{"formula": "Mn3Co8Si5", "sg": "Pm-3m", "case": "transition: Curie", "xc": "r2SCAN linear response, Monte Carlo", "T_C (linear response) [K]": 1148}